First-principles data

In-Ga-Zn oxide (amorphous, 3:1:1 metal atomic ratio), O atom (neighbours Ga at 1.87 Å (which has 4 O), In at 2.20 Å (5 O), In at 2.26 Å (3 O), In at 2.43 Å (6 O); 3.08 Å from the defect) at an O vacancy (charge 0; the missing O was bonded to 2 In and 1 Zn; nearest metals In at 1.3 Å, In at 2.2 Å, Zn at 2.8 Å, Ga at 3.2 Å and In at 3.5 Å) by DFT (r2SCAN) (remark: not checked against measurements; a learned potential made the glass; includes a lasting rearrangement of the glass; with the core hole its sign may differ) → ΔE$_B$(O 1s, initial state) with respect to the pristine-film O average 0.84 eV, initial-state O 1s core-level binding energy shift relative to the same atom in the defect-free structure 0.56 eV
AlRu (No. 221), C bound to the Al vacancy, 4 Ru and 1 Al around C, counting the energy to form the vacancy, diamond as the C source, removed Al placed in a pure Al reservoir by RPBE on rescaled r²SCAN geometries (remark: not checked against measurements) → solution energy E$_{sol}$ excluding zero-point energy 3.65 eV
monoclinic Ga$_2$O$_3$, C interstitial, μ$_{tot}$(q = 0) = 0 μB, μ$_{tot}$(q = -1) = 1 μB, q = 0 in a metastable atomic configuration by hybrid DFT (HSE06) → (0/−1) defect level above the top of the valence band 3.64 eV, (0/−1) defect level below the bottom of the conduction band 0.57 eV
InMe3 adsorbed on bare CoSi2(111), ending in a Si-Co-Si trilayer, coverage 0.91 per nm², intact by r²SCAN+rVV10 (remark: at best metastable, as a reacted form is lower in r2SCAN+rVV10) → length of the shortest adsorbate-to-surface In-Co bond 2.98 Å, largest change in In-C bond length on adsorption 0.045 Å
TaCp(CO)4 adsorbed on Si-terminated TaSi2(10-12) by rev-vdW-DF2 (remark: the surface itself rearranges) → longest intra-adsorbate C-C bond length 1.43 Å, length of the longest C-O bond within the adsorbed species 1.38 Å
otherwise bare (10-10) surface of β-Si$_3$N$_4$ with 13.6 Cl adatoms per nm², lateral cell area of 1.32 nm² by r²SCAN+rVV10 (remark: a rebuilt layer, which a real surface needn't reach; from a provisional projection) → ICOHP(Cl-Si), mean for added Cl bonded to 1 Si -7.85 eV, mean Cl-Si bond order (ICOBI) for added Cl bonded to 1 Si 0.90
In-Ga-Zn oxide (amorphous, 4:1:1 metal atomic ratio), Zn atom (bonded to 4 O; 3.37 Å from the defect) at interstitial H (charge -1; as H on metal; nearest metals In at 1.9 Å, In at 2.2 Å, In at 2.5 Å, In at 2.6 Å and Zn at 3.2 Å) by HSE06 on r²SCAN geometries (remark: such values missed their lab check; a learned potential made the glass; usually not the lowest form at this charge; includes a lasting rearrangement of the glass) → ⁶⁷Zn C_Q -21.9 MHz
bare Ru(0001) slab, (1,3-cyclohexadiene)(p-cymene)ruthenium adsorbed on a full inhibitor layer of aniline (bound by aniline → C6H6N* + ½ H2; 1.9 per nm²), less one molecule per cell,, lateral cell area: 1.57 nm² by rev-vdW-DF2//r²SCAN+rVV10 (remark: not checked against measurements; crowded by its periodic images) → E$_{ads}$ of the molecule (negative = bound) -2.13 eV
ZnEt2 adsorbed on bare cubic TaN(100), distorted, coverage 0.65 per nm², intact by vdW-DF2 (remark: the thin slab distorts; the surface is metastable, as it has a lower form) → length of the shortest adsorbate-to-surface Zn-Ta bond 3.24 Å
*HCN → *CN + *H over Ni(111) by r²SCAN+rVV10//rev-vdW-DF2 (remark: the same calculation in rev-vdW-DF2 missed its lab check) → E$_a$ from the adsorbed reactant 1.04 eV, energy of the activated complex relative to the reactant in the gas phase -0.88 eV
the aqueous cleavage of the Si-As bond of Si(OH)3-AsH2 (a cluster model of arsenic-doped silicon) by water, 3 further explicit waters, in pure water, associative path by ωB97M-V/SMD//B3LYP-D4 (remark: this method missed its lab check) → relative electronic energy of the pre-reactive complex (separated reactants set to zero) -40.4 kJ/mol, electronic energy of the Si–O bond-forming first transition state with respect to the separated reactants 1.9 kJ/mol, first-intermediate (adduct) electronic energy relative to the free reactants -0.1 kJ/mol, ΔE(TS2, Si–As cleavage) relative to separated reactants 37.7 kJ/mol, electronic energy ΔE of intermediate 2 (after bond scission, with a new group bound to the centre) referenced to the free reactants 28.4 kJ/mol, electronic energy of TS3 (2 H transfers) relative to the separated reactants 30.5 kJ/mol
missing O atom near the interface of amorphous HfO$_2$ with amorphous Al$_2$O$_3$, layer: amorphous Al$_2$O$_3$, distance from interface 2: 1.0 Å, bonded atoms: 2 Al + 1 Hf by HISS (remark: one site in one model; not converged with the cell's size; a lower structure may be missing; the same calculation in HSE06 missed its lab check) → U_eff (q = +1) -0.75 eV
reaction Ti(N(CH3)2)2N* → Ti(N(CH3)2)2* + N* on N/Ti-terminated TiN(100) by RPBE//rev-vdW-DF2 (remark: this method puts whole depositions too far uphill) → reaction energy with each species adsorbed separately 2.96 eV
gaseous ZnCl(dmae), name: chloro(2-dimethylaminoethoxo)zinc by binary-encounter-Bethe (BEB) theory on Hartree-Fock orbitals with an ωB97M-V threshold (remark: not checked against measurements) → total EI cross section (10 eV) 0.0865 Å², total EI cross section (12 eV) 0.474 Å², total EI cross section (15 eV) 2.02 Å², total EI cross section (20 eV) 5.66 Å², total EI cross section (30 eV) 11.6 Å², total EI cross section (50 eV) 17.1 Å²
gaseous Os, name: osmium atom by ωB97M-V//ωB97X-D3(BJ) (remark: not checked against measurements) → EA_adiab 0.75 eV
alpha-Al2O3 (R-3c), Zr on Al's site, charge -1, spin 1, about C3 symmetry, nucleus: O with 3 Al at 1.81 to 1.97 Å and 1 Zr at 2.23 Å, 2.23 Å from the atom with the most spin, mean of 3 alike by r²SCAN on HSE06 geometries → oxygen-17 quadrupole coupling constant (QCC) 2.76 MHz, local spin population from Voronoi analysis 0.049 electrons
the gas-phase dissociation SiHFClI → SiHFCl + I by B2GP-PLYP-D3(BJ)//ωB97X-D3(BJ) (remark: not checked against measurements) → 0 K bond dissociation energy 3.22 eV
a (111) superlattice of perovskite SrTiO3 and CaTiO3, 2 and 2 cation planes in turn, stress-free, space group P1, pseudocubic axes a ≤ b ≤ c by DFT (PBEsol) (remark: the same calculation in r2SCAN+rVV10 missed its lab check; functionals disagree on whether it's polar; the cell is polar, so this may be a frozen ferroelectric's response; omits the quantum motion that keeps real SrTiO3 non-polar) → polar soft-mode frequency ω$_{SM}$ along a 41 cm-1, soft-mode frequency ω$_s$ in the b direction 68 cm-1, ω$_{soft}$ (E ∥ c) 68 cm-1, soft-mode fraction of the ionic dielectric constant along a 0.98, soft-mode share of the b-axis lattice permittivity 0.74, soft-mode share of the c-axis lattice permittivity 0.16
bare W(110), inhibitor layer of hexanethiol (bound by HexSH → C6H13S* + ½ H2), 1.48 nm² cell, 0.7 molecules per nm² by r²SCAN+rVV10 → fraction of the surface shadowed by the molecules' van der Waals spheres 0.27, largest gap diameter 8.3 Å, mean top-atom height of the adsorbed molecules above the surface 5.3 Å
sinoite (Si$_2$N$_2$O), Fe replacing Si, charge -2, spin 2, about C1 symmetry, nucleus: N with 2 Si at 1.64 Å and 1 Fe at 1.98 Å, 1.98 Å from the atom with the most spin, mean of 2 alike by r²SCAN on HSE06 geometries → C$_Q$(¹⁴N) 1.10 MHz, local spin population from Voronoi analysis 0.077 electrons
clean C54-TiSi$_2$(001), surface Ti atom (bonded to H and 8 Si, and to C and In of the adsorbate; level with the adsorbate-free surface's top heavy atom) beside reacted InMe3 (split into C2H6In (on Si and Ti) and CH3 (on Si)), adsorbed at a surface density of 0.64 × 10¹⁴ per cm² by r²SCAN on r²SCAN+rVV10 geometries (remark: the thin slab distorts; the surface is metastable, as it has a lower form; other products may be lower) → ground-state Bader charge of Ti 1.30 e, Ti Bader charge (core-hole state, incl. hole charge) 0.90 e
gas-phase reaction Al(CH2CHCH2)I2 → Al(CH2CHCH)I + HI by transition-state theory on PBE0-D3(BJ) with Lindemann falloff (remark: the same calculation in ωB97M-V missed its lab check on main-group rates; the saddle lies below the separated products) → log10(k/s⁻¹) at 300 °C and 100 Pa N$_2$ -6.5
amorphous In-Ga-Zn oxide (In:Ga:Zn = 4:2:3), O atom (of a hydroxyl; neighbours Zn at 1.94 Å (which has 5 O), In at 2.11 Å (5 O); H at 1.017 Å; 1.02 Å from the defect) at interstitial H (charge +1; as a hydroxyl; nearest metals Zn at 2.3 Å, In at 2.4 Å, Ga at 2.5 Å, Zn at 2.7 Å and In at 3.0 Å) by r²SCAN with half a core hole (remark: such values missed their lab check; a learned potential made the glass; includes a lasting rearrangement of the glass) → oxygen K-edge absorption threshold shift ΔE relative to the same atom in the absence of the defect 1.03 eV, O K-edge XANES centroid shift (same atom, with defect minus without) 1.19 eV
tetragonal P42/nmc phase of HfO$_2$ with 6.25% Ce on cation sites, the dopants filling neighbouring cation planes one after another, planes normal to the polar phase's c axis, unstrained Hf$_{30}$Ce$_2$O$_{64}$ supercell by HSE06 on r²SCAN+rVV10 geometries (remark: not checked against measurements) → highest occupied level relative to that of the polar Pca2_1 phase, aligned at the anions -0.19 eV, CBM relative to the polar Pca21 phase's CBM, anion-aligned -0.04 eV
amorphous organosilica (SiCOH) with a quarter of its siloxane linkages replaced by Si-CH$_2$-Si (represented by Si$_{32}$C$_{16}$O$_{48}$H$_{32}$), reaction Si-O + HCl → Si-Cl + H-O of one molecule with one Si-O bond, at one 1.63 Å bond picked for a low product, with the attacked Si bonded to 3 O and 1 C, and the leaving O to 2 Si at an angle of 148° to the bond, at the transition state by r²SCAN+rVV10 (remark: the glass is a bond-switching model) → Si–O distance (attacked atom to leaving atom) 2.14 Å, separation between the Si under attack and the incoming molecule's Cl 2.31 Å, separation between the incoming molecule's Cl and the transferred H 2.05 Å, distance between the leaving O and the transferred H 0.99 Å
interstitial H near the monoclinic HfO$_2$(001)/amorphous SiO$_2$ interface, 3.4 Å from interface 2 in a-SiO$_2$, bonded to 1 O for q = +1 and to 1 Si for q = -1 by DFT (r2SCAN) (remark: one site in one model; its depth differs with its charge; the same calculation in HSE06 missed its lab check) → U_eff (q = 0) -2.82 eV
the aqueous cleavage of the W-O bond of WO2(OH)-OWO2OH (a cluster model of WO3) by HF2⁻, 3 further explicit waters, etchant at 1 mol/L, an alternative to the lowest path found, a path on which the metal first binds the new group by PBE0-D3(BJ)/SMD//B3LYP-D4 (remark: this method missed its lab check; the metal has fewer neighbors than in many solids, so may react far more easily than its film; the metal may hold too few waters; ωB97M-V's barriers on metals are below measured ones; forms with a further bridge, which can be much lower, were left out) → Gibbs free energy barrier at 25 °C (largest rise from the reactants or any preceding minimum) 40.4 kJ/mol
scission of chemisorbed CH$_3$N into adsorbed CH$_3$ and adsorbed N on CsCl-type RuSi(110) with Ru/Si termination by rev-vdW-DF2 (remark: this method missed its lab check) → E$_a$ from the adsorbed reactant 1.87 eV
amorphous In-Ga-Zn oxide (In:Ga:Zn = 2:1:2), Ga atom (bonded to 4 O; 3.39 Å from the defect) at an O vacancy holding one H (charge -1; as H on metal; the missing O was bonded to 3 In and 1 Ga; nearest metals Ga at 1.6 Å, In at 2.2 Å, In at 2.4 Å, In at 2.5 Å and Ga at 3.4 Å) by HSE06 on r²SCAN geometries (remark: such values missed their lab check; a learned potential made the glass; the structure isn't a minimum in HSE06; it may ionize in a larger cell; metals trap two of the electrons, and in HSE06 such forms are almost never as stable as charge +1; the sign means little, as η is near 1) → ⁷¹Ga NMR quadrupolar coupling parameter C_Q -17.5 MHz
an extra In atom in organosilicate glass (SiCOH) with one methyl group to each Si, charge +2, Fermi level at mid-gap, mean over cells' lowest sites by r²SCAN+rVV10 on r²SCAN geometries (remark: not checked against measurements; the glass is a bond-switching model) → formation energy in the In-rich limit (bulk In reference) 4.63 eV, solution energy relative to a free indium atom 1.98 eV
amorphous InGaZnO$_4$, O atom (bonded to 1 In, 2 Ga and 1 Zn at 1.86 to 2.17 Å), undefected host, quenched structure no. 8 by r²SCAN with semicore states (remark: such values missed their lab check; a learned potential made the glass) → electric quadrupole coupling constant C_Q of the O-17 nucleus 2.71 MHz
4H-SiC (P63mc), Mg on Si's site next to interstitial H, 4H polytype, charge +1, spin 1, on the quasi-cubic site of Si, about Cs symmetry, nucleus: Si with 4 C at 1.87 to 1.89 Å, 1.87 Å from the atom with the most spin, mean of 2 alike by PBEsol on HSE06 geometries (remark: the isotropic part lacks core polarization) → ²⁹Si a$_{iso}$ 6.54 MHz, A$_{dip}$(²⁹Si) (A∥ = A$_{iso}$ + 2A_dip) -0.61 MHz